Simulation summary

Ga4 N4 O1 Zn1 (space group Imm2)
functional: hybrid DFT (HSE06)
enthalpy of formation: -0.70 eV/atom

Co2BeB2 (space group Cmmm)
functional: DFT (r2SCAN)
enthalpy of formation: -0.21 eV/atom